Calculated properties

- beta-cristobalite-type germanium(IV) oxide in I-42d, tetragonal: LDA computed band gap 3.85 eV [lab value: GeO2 (rutile, P42/mnm): band gap 4.6 eV]
- Co2Al2SiGe in P4mm, tetragonal, 1/1 superlattice: PBEsol formation energy -0.45 eV per atom
- AgAlGaS3Br in Cm, monoclinic, 1/1 superlattice: AM05 (remark: doubtful) hole mass (harmonic mean over directions) 1.155 m_e
- CrRh3Zn2 in P4/mmm: MACE-MPA-0 (machine-learned potential) volume 13.8 Å³ per atom